First-principles data

formula  symmetry  method  remark  formation energy per atom [eV atom⁻¹]
Sc₃Pd₂Al₂Ga₂  Pm  TPSS  doubtful: it includes the strain energy of another functional's geometry  -0.78
ordered Mo₀.₇₅W₀.₂₅Au₂  Imm2  MACE-MPA-0 (machine-learned potential)  -  0.29